Calculations on Na2SiSe3 in Cmc21 with BLYP yield a mean electron effective mass of 0.30 m_e.
Calculations on InScZnO4 in R3m (+2% equibiaxial strain in (0001), other strain components zero) with optB86b-vdW yield a mean electron effective mass of 0.25 m_e.
With PBEsol, we obtain for KBaAgHfS4 in P-42c a mean electron effective mass of 0.90 m_e.
With PBEsol, we obtain for Pb2SnZnTe4 in Pm (remark: doubtful) a mean electron effective mass of 0.20 m_e.
With r2SCAN+D3(BJ), we obtain for SiIBr2 in C2/m a mean electron effective mass of 1.09 m_e.
With mTASK, we obtain for Ba2PbBi2 in Cmc21 a mean electron effective mass of 0.46 m_e.
Calculations on CClN in Pmmn (at p = 1.5 GPa) with PBEsol+D3(BJ) yield a mean electron effective mass of 0.79 m_e.
Calculations on CsNaMg2P2 in P4mm with PBEsol+SOC yield a mean electron effective mass of 0.19 m_e.
With AM05, we obtain for CsPH in P1 a mean electron effective mass of 0.56 m_e.
Calculations on NaSeO2F in P21/m with SOGGA11 yield a mean electron effective mass of 2.38 m_e.
Calculations on CsRbNaAs in P63mc (at p = 1 GPa) with TASK yield a mean electron effective mass of 0.29 m_e.
Calculations on Rb5LiSbAs in R3m (on the lattice of K5LiSbAs) with PBEsol yield a mean electron effective mass of 0.15 m_e.
With r2SCAN, we obtain for Ag2CaSiS4 in Pmn21 a mean electron effective mass of 0.27 m_e.
With r2SCAN, we obtain for NaLi2Ba3SbBi2 in Ima2 a mean electron effective mass of 0.31 m_e.
Calculations on Cs4Ca2Cl4IBr3 in Amm2 (uniaxial ε_[010] = +1%, ε_⊥ = 0) with LDA yield a mean electron effective mass of 0.35 m_e.
With HSEsol+SOC, we obtain for KRhS2 in R3m a mean electron effective mass of 0.41 m_e.
Calculations on C6H4BrNO in P21 with HLE16 (remark: doubtful) yield a mean electron effective mass of 5.47 m_e.
Calculations on Cd3Hg2S4Se in I-4m2 with v2-sregTM yield a mean electron effective mass of 0.06 m_e.
Calculations on C6H2Br2N2O in P212121 (at p = 2 GPa) with r2SCAN+D3(BJ)-ATM yield a mean electron effective mass of 3.39 m_e.
With r2SCAN, we obtain for ScPS2Se2 in P1 a mean electron effective mass of 1.01 m_e.
With r2SCAN, we obtain for Hf2NbVO8F2 in Cm (at p = 4 GPa) (remark: doubtful) a mean electron effective mass of 2.12 m_e.
With HISS+SOC, we obtain for Ti6Ga2O in Fm-3m a mean electron effective mass of 0.38 m_e.
With r2SCAN, we obtain for HP-Bi2O3 a mean electron effective mass of 0.33 m_e.
Calculations on AgMgPS2O2 in C2 with r2SCAN yield a mean electron effective mass of 0.39 m_e.
Calculations on Cd3Mg2S3Te2 in I-4m2 with PBEsol yield a mean electron effective mass of 0.14 m_e.
Calculations on Na2SeS in P63mc (+1.6% biaxial strain in the (10-10) plane, other dimensions held) with LMBJ yield a mean electron effective mass of 0.62 m_e.
Calculations on Cd4SnSe5 in I-4 with LDA yield a mean electron effective mass of 1.08 m_e.
With r2SCAN+D3(BJ), we obtain for C3H5AuClN in P21/m (at p = 8 GPa) a mean electron effective mass of 1.52 m_e.
With GLLB-SC, we obtain for BaLiBi in P63/mmc (remark: doubtful) a mean electron effective mass of 0.35 m_e.
With r2SCAN, we obtain for In4AlP5 in I-4m2 a mean electron effective mass of 0.12 m_e.
With TM, we obtain for LuInOSe2 in P4/nmm a mean electron effective mass of 0.16 m_e.
Calculations on Bi2In2Se3Te3 in R3m with mBEEF yield a mean electron effective mass of 0.28 m_e.